## clean TiN(100), reaction GaMe3 → GaMe2* + Me* (GaMe3 = trimethylgallium) at a full inhibitor layer of aniline (bound by aniline → C6H6N* + ½ H2; 4.5 per nm²), A = 1.78 nm² per cell
r2SCAN+rVV10 results
remark: not checked against measurements; from a constrained structure, not a true saddle
apparent activation energy relative to the separated reactants: 1.60 eV
activation barrier relative to the adsorbed state: 2.10 eV
change in transition-state energy due to the inhibitor (inhibited − uninhibited, most favorable site on each): 1.80 eV

## pristine Ru(0001), reaction Ru(acac)3 → C15H20O6Ru* + H* (by C-H scission; Ru(acac)3 = tris(acetylacetonato)ruthenium) at a full inhibitor layer of bis(dimethylamino)dimethylsilane (bound by SiMe2(NMe2)2 → SiC6H17N2* + ½ H2; 1.9 per nm²), A = 1.57 nm² per cell
r2SCAN+rVV10 results
remark: not checked against measurements
apparent activation energy relative to the separated reactants: -0.23 eV
activation barrier relative to the adsorbed state: 0.85 eV
change in transition-state energy due to the inhibitor (inhibited − uninhibited, most favorable site on each): 3.39 eV
reaction energy from the separated reactants to the adsorbed products: -1.11 eV